Simulation summary

SnO (No. 31), (010) biaxial strain, ε = +1% / PBE+D3(BJ)+SOC (remark: doubtful: it relaxed to a cell whose proportions differ from the given one's by over 8%) / energy relative to the unstrained cell: 0.816 meV/atom / mean in-plane stress, positive in tension: 0.734 GPa
Sc2Ge2S5 (No. 164) / DFT (r2SCAN) (remark: doubtful: it includes the strain energy of another functional's geometry) / formation energy: -1.3 eV per atom
Fe2MnPtNi4 (No. 25) / PET-OMat-S (machine-learned potential) (remark: not the ground state) / shear modulus (Hill average): 74.85 GPa / Young's modulus (Hill average): 193.4 GPa / Poisson's ratio (Hill average): 0.292 / longitudinal speed of sound in a polycrystal: 4.981 km/s / transverse speed of sound in a polycrystal: 2.701 km/s / elastic Debye temperature: 391.2 K
Pt2SSe3 (P3m1), +1.2% uniaxial strain along [11-20] / DFT (r2SCAN) (remark: doubtful) / density of states within about 0.2 eV of the Fermi level: 0.155 states/eV per atom
GeGa2Sb2S7 (No. 156) / r2SCAN+rVV10 / hole mass (harmonic mean over directions): 0.630 m_e
ZrTi5N4O6 (No. 8), (001) biaxial strain, ε = +1% / MACE-MPA-0+D3(BJ) (machine-learned potential) / volume: 12 Å³ per atom
Ga3Te4 (Fd-3m) / DFT-PBEsol / formation energy: -0.2 eV per atom
half-Heusler ScPdSb, (110)-plane biaxial strain: +2.25%, cell clamped out of plane / DFT-PBE (remark: without LO-TO splitting) / highest zone-center phonon frequency: 188 cm⁻¹
WMo2ReS8 (No. 25) / GFN1-xTB (tight binding) (remark: doubtful: it relaxed to a cell whose proportions differ from the given one's by over 8%) / volume: 17 Å³ per atom
CsBiF4 (No. 166), external pressure of 3 GPa / DFT-PBEsol / hole mass (harmonic mean over directions): 1.703 m_e
Sr2ZrTiO6 (No. 87) / DFT-PBEsol / formation energy: -3.3 eV per atom
PbScO3 (No. 221) / DFT-PBEsol / formation energy: -2.0 eV per atom
NaH2OCl (Cmcm) / DFT-PBEsol / volume: 14 Å³ per atom
HfNb3Si4 (No. 6) / rev-vdW-DF2 / density of states within about 0.2 eV of the Fermi level: 0.546 states/eV per atom
Al2SeS, nanosheet / PBEsol+D3(BJ) (remark: doubtful) / ionization potential: 5.8 eV
WCrP4 (No. 8) / DFT-PBE / mean distance from the Cr site to its 7 nearest neighbours: 2.399 Å